Calculations on MnSb₂W (space group #164) with PBEsol (remark: doubtful: it relaxed to a cell whose proportions differ from the given one's by over 8%) yield a N(E_F) of 0.832 states/eV per atom, a mean magnitude of the group velocity on the Fermi surface of 2.897 10⁵ m/s and a maximum atom-resolved spin moment of 0.000 μ_B.